compound	space group	theory	result
Co2NiFe3	C2/m	PBEsol+SOC	density of states within about 0.4 eV of the Fermi level 0.979 states/eV per atom; largest spin moment on one atom 2.643 μB; largest orbital moment on one atom, in size 0.064 μB
BaSrFe2O6	Fm-3m	rSCAN	density of states within about 0.4 eV of the Fermi level 0.162 states/eV per atom; spin polarisation near the Fermi level 21.63 %; largest spin moment on one atom 3.421 μB